Task: estimate the HSE06 result for cubic Fr2LuInI6 (Fm-3m).
Answer: calculated VBM–CBM gap 3.21 eV